Calculations on Al<sub>6</sub>NP<sub>3</sub>Sb<sub>2</sub> (P3m1) (P = 4.5 GPa) with GGA-PBE yield a volume of 20.6 Å³ per atom.